Calculated properties

Crystal; Space group; System; Theory; Remark; Result
gaseous CoBr(CO); -; name: bromo(carbonyl)cobalt; G0W0@ωB97X-D3(BJ)//ωB97X-D3(BJ); not checked against measurements; "electron binding energy of occupied level 1, numbered downward from the highest with degenerate levels taken together 9.1 eV; electron binding energy of occupied level 2, numbered downward from the highest with degenerate levels taken together 9.6 eV; electron binding energy of occupied level 3, numbered downward from the highest with degenerate levels taken together 9.6 eV; electron binding energy of occupied level 4, numbered downward from the highest with degenerate levels taken together 10.3 eV; electron binding energy of occupied level 5, numbered downward from the highest with degenerate levels taken together 10.5 eV; electron binding energy of occupied level 6, numbered downward from the highest with degenerate levels taken together 11.0 eV"
m-HfO2; -; complex of a N substitutional on O and an Y substitutional on Hf (N(O)–Y(Hf)), charge -1, spin 1/2, on the O site with 4 Hf at a mean 2.20 Å, about C1 symmetry, nucleus: Y with 6 O at 2.14 to 2.32 Å and 1 N at 2.45 Å, part of the defect, 2.45 Å from the atom with the most spin; HSE; "this charge is never the stable one; the isotropic part lacks core polarization"; "isotropic hyperfine constant a of yttrium-89 -17.0 MHz; A_dip(⁸⁹Y) (A∥ = A_iso + 2A_dip) -6.01 MHz"
clean InN(000-1) 2x2, In adatom model; -; "reaction C3H8(g) → CH(CH3)2* + H* (dissociative adsorption; CH(CH3)2 goes to the In adatom and H to the N rest atom) at an adatom and the nearest rest atom (bare In and bare N), surface cell area 1.30 nm²"; r2SCAN+rVV10; -; "QTAIM (Bader) charge of the reacting N atom at the transition state -1.27 e; QTAIM (Bader) charge of the reacting In atom at the transition state 0.97 e; QTAIM (Bader) charge of the reacting C atom at the transition state -0.04 e; QTAIM (Bader) charge of the reacting H atom at the transition state 0.21 e"
Co; Fm-3m; Ti-O pair (Ti on Co's site and interstitial O), 108-site supercell, 3.96 Å separation, 1 shared host neighbour, O coordinated by 6 Co, antiparallel moments; PBEsol on rescaled r2SCAN geometries; not checked against measurements; binding energy Eb (positive values indicate an attractive interaction) -0.017 eV
a 3-atom Pd cluster on bare ZrN(100); -; lowest flat-lying form; r2SCAN+rVV10; the flat form isn't level; "shortest Pd-Pd distance in the cluster 2.62 angstrom; nearest-neighbour distance to surface N 2.05 angstrom; total Bader charge of the cluster -1.31 e; net Hirshfeld spin moment of the cluster 0.0 Bohr magnetons; E_adh (vs. isolated cluster at its as-adsorbed geometry, positive if bound) 7.47 eV"
4H-SiC:Tl (P63mc, 1.56% of C sites, [Tl] = 7.6×10²⁰ cm⁻³); -; neutral dopants periodically arranged on hexagonal sites (4 Si neighbors, symmetry 3m), undoped lattice constants from r2SCAN, SOC omitted; LAK on r2SCAN geometries; "not checked against measurements; another form is close in energy, and other methods may prefer it"; "calculated ⟨EIB⟩ − EV of the lowest minority-spin gap impurity band 1.44 eV; calculated bottom of the lowest-lying minority-spin impurity band within the bandgap, relative to the VBM 1.40 eV; calculated lowest spin-minority gap impurity band, upper edge above the VBM 1.47 eV; filling of the lowest minority-spin impurity-derived band between the VBM and CBM 100 %; localization on Tl of the lowest minority-spin impurity band in the gap 31 %; contribution from atoms neighbouring the Tl impurity to the lowest-lying minority-spin defect band in the gap 27 %"
m-ZrO2; -; complex of a F substitutional on O and an Y substitutional on Zr (F(O)–Y(Zr)), charge -1, spin 1/2, on the O site with 3 Zr at a mean 2.09 Å, about C1 symmetry, nucleus: Zr with 7 O at 2.08 to 2.26 Å, 3.24 Å from the atom with the most spin; r2SCAN on HSE06 geometries; not checked against measurements; quadrupolar coupling constant of ⁹¹Zr -15.0 MHz
α-cristobalite SiO2(101) surface with 4.9 single silanol groups per nm²; -; band of the free O-H stretch of hydrogen-bonded OH2 bonded to Y (one mode per cell) at the reacting site before the step Y-O-H* + HfCl4 → Y-O-HfCl3* + HCl (earlier: YCp3 binds at O-H and loses Cp as CpH, then H2O replaces the grafted group's Cp with OH, releasing CpH (twice)), 1.6 nm² supercell; r2SCAN+rVV10; "not checked against measurements; one OH had gained or lost an atom beforehand, which the equation doesn't show; noisy force constants"; IIR per cell (E ⊥ surface) 50 km/mol
GaMe3 adsorbed on GaAs(100)-(2×2), ending in As dimers with one H each; -; molecular adsorption, coverage 0.78 nm⁻²; r2SCAN+rVV10; not checked against measurements; binding energy to the surface (negative if bound) -0.79 eV
rupture of the Mo–O bond of MoO2(OH)-OMoO2OH (a molecular model of MoO3) on attack by acetic acid in water; -; 3 extra explicit H2O, [etchant] = 1 M, incoming ligand coordinates to the metal first; LC-ωPBE-D3(BJ)/SMD//B3LYP-D4; "this method missed its lab check; the change with temperature is unreliable; the metal has fewer neighbors than in many solids, so may react far more easily than its film; the metal may hold too few waters; ωB97M-V's barriers on metals are below measured ones; forms with a further bridge, which can be much lower, were left out"; log10 of the pseudo-first-order Eyring rate constant per bond in s⁻¹ at 80 °C and 1 mol/L etchant 6.4
amorphous Ga-Zn oxide (Ga:Zn = 1:2); -; "O atom (bonded to 4 Zn; 3.17 Å from the defect) at an O vacancy (charge +2; the missing O was bonded to 2 Ga and 1 Zn; nearest metals Zn at 2.8 Å, Ga at 2.9 Å, Ga at 3.0 Å, Zn at 3.0 Å and Ga at 3.3 Å)"; r²SCAN; "not checked against measurements; a learned potential made the glass; includes a lasting rearrangement of the glass; without the cell's charged background, about 0.2 eV higher per unit of positive charge; with the core hole its sign may differ"; "O 1s XPS binding energy shift (initial-state approximation) referenced to the mean of all O sites in the defect-free film -0.17 eV; O 1s binding energy shift in the initial-state approximation, relative to the same atom without the defect 0.54 eV"
pristine amorphous InGaZnO4; -; etch step Cl2(g) → Cl (on 1 O) + Cl (on 1 Zn) (Cl2 breaking its Cl-Cl bond), 1.16 nm² supercell; r2SCAN+rVV10; "one patch of a glass that a learned potential made; the molecule's bond ends only stretched, and its full parting wasn't followed"; calculated Eg of the thin slab with adsorbed products, surface states included 1.92 eV